DFT results

Calculations on the reaction Mg-O + HF → Mg-F + H-O of one molecule with one Mg-O bond in MgSiO3 (amorphous) (at one 2.02 Å bond picked for a low product, with the attacked Mg bonded to 5 O, and the leaving O to 1 Si and 2 Mg at angles of 91° and 137° to the bond, in the product) with r2SCAN+rVV10 (remark: a learned potential made the glass; other bonds change too) yield a Bader charge of the attacked Mg of 1.74 e, a Bader charge of the leaving O of -1.53 e, a Bader charge of the molecule's F of -0.87 e and a Bader charge of the transferred H of 0.67 e.
Calculations on the reaction Mg-O + H2O → Mg-OH + H-O of one molecule with one Mg-O bond in amorphous CaMgSi2O6 (at one 2.02 Å bond picked for a low transition state and for a low product, with the attacked Mg bonded to 5 O, and the leaving O to 1 Si, 1 Mg and 1 Ca at angles of 88° and 118° to the bond, in the product) with r2SCAN+rVV10 (remark: a learned potential made the glass; other bonds change too; the attacked bond doesn't fully break) yield a Bader charge of the attacked Mg of 1.69 e, a Bader charge of the leaving O of -1.55 e, a Bader charge of the molecule's O of -1.45 e and a Bader charge of the transferred H of 0.66 e.
With r2SCAN+rVV10, we obtain for the reaction Mg-O + H2O → Mg-OH + H-O of one molecule with one Mg-O bond in amorphous MgAl2O4 (at one 2.27 Å bond picked for a low transition state, with the attacked Mg bonded to 5 O, and the leaving O to 2 Al and 2 Mg at angles of 86°, 89° and 127° to the bond, at the transition state) (remark: a learned potential made the glass; other bonds change too) a Bader charge of the attacked Mg of 1.69 e, a Bader charge of the leaving O of -1.58 e, a Bader charge of the molecule's O of -1.39 e and a Bader charge of the transferred H of 0.62 e.